Computed values

formula, space group, expt., method, result
Eu6IO12, R-3, -, r2SCAN meta-GGA, μ_Eu 6.05 μB
C17H13FN2OS, P-1, -, r2SCAN+rVV10, energy separation between the two highest valence bands 0.25 eV
BaWN3, P21/c, -, r2SCAN meta-GGA, electron effective mass 0.98 mₑ
PbOs(PO4)2, C2/m, -, r2SCAN meta-GGA, heat of formation -1.89 eV/atom
Ba-Sr-Al-Sn compound Ba₃Sr₂Al₅Sn, "P-6m2, #187", -, r2SCAN meta-GGA, Im ε_inter at ħω = 3 eV 13; Im ε_inter at ħω = 5 eV 4.2
Ti5TaFe6, Cmmm, -, r2SCAN meta-GGA, cell volume per atom 13.2 Å³ per atom
α-MnMoO4-type CrVO4, C2/m, "CrVO4 (CrVO4-type, Cmcm): bulk modulus 63 GPa", r2SCAN+U, shear modulus of elasticity 63.2 GPa; Young's modulus (Y) 168 GPa; Poisson's coefficient ν 0.33; ρ 3.93 g/cm³; K 161 GPa; universal anisotropy index A^U 0.58
C₁₁H₁₂ClFN₂O₂, "P-1, #2", -, r2SCAN+rVV10, compression modulus 14 GPa
WPd4, R-3m, -, r2SCAN meta-GGA, cell volume per atom 15.1 Å³ per atom
nickel indium telluride Ni₂InTe₃, "P-3m1, #164", -, r2SCAN+rVV10, Im ε_inter at ħω = 0.5 eV 51; Im ε_inter at ħω = 0.75 eV 54; Im ε_inter at ħω = 1 eV 42; Im ε_inter at ħω = 1.25 eV 33; Im ε_inter at ħω = 1.5 eV 28; Im ε_inter at ħω = 2 eV 20
lanthanum silver telluride LaAgTe₂, "P2₁/c, #14", -, r2SCAN+rVV10, EFG V_zz (Ag) 3.28 ×10²¹ V/m²; asymmetry parameter of the electric field gradient at Ag 0.84; EFG V_zz (La) -5.62 ×10²¹ V/m²; asymmetry parameter of the electric field gradient at La 0.30; abs(C_Q) for La 28.0 MHz; max. NQR freq. (La) 5.95 MHz
vanadium gallium germanide V₁₂GaGe₃, "Pmmm, #47", -, r2SCAN meta-GGA, DOS at the Fermi level 1.20 per eV per atom
Ca-In-Al compound Ca₃In₂Al, "Cmmm, #65", -, r2SCAN meta-GGA, elastic stiffness constant C11 85.1 GPa; elastic stiffness constant C12 -1.7 GPa; elastic stiffness constant C13 32.2 GPa; elastic stiffness constant C22 85.4 GPa; elastic stiffness constant C23 31.9 GPa; elastic stiffness constant C33 51.7 GPa
Pd₃SbTe, "Pmc2₁, #26", -, r2SCAN meta-GGA, Im ε_inter at ħω = 0.5 eV 52; Im ε_inter at ħω = 0.75 eV 46; Im ε_inter at ħω = 1 eV 39; Im ε_inter at ħω = 1.25 eV 34; Im ε_inter at ħω = 1.5 eV 24; Im ε_inter at ħω = 2 eV 19
MnSb4S7, C2/m, -, r2SCAN+rVV10, effective hole mass 8° away from the [10−1] direction 0.70 mₑ; hole effective mass along the b axis 1.5 mₑ; effective hole mass 11° away from the [101] direction 1.6 mₑ
Ba2HfZrS6, Fm-3m, -, r2SCAN+rVV10, shear modulus of elasticity 46.2 GPa; Young's modulus (Y) 117 GPa; Poisson's coefficient ν 0.26; ρ 4.91 g/cm³; K 81.9 GPa; universal anisotropy index A^U 0.37